Simulation summary

Q: What does r2SCAN+rVV10 give for cubic GaLa$_{3}$O in No. 221?
A: The volume per atom is 24.8 Å³ per atom.